Calculated properties

monoclinic SrCa2Cl6 (#15) by HSE → computed E_gap 6.43 eV